DFT results

zinc-blende ZnS / QSGW with the vertex / E_g (QSGW with vertex corrections) 3.93 eV / lowest direct QP bandgap (QSGW incl. vertex correction) 3.93 eV; vs lab value: band gap 3.6 eV (sphalerite, at Γ), band gap 3.8 eV (zincblende, direct)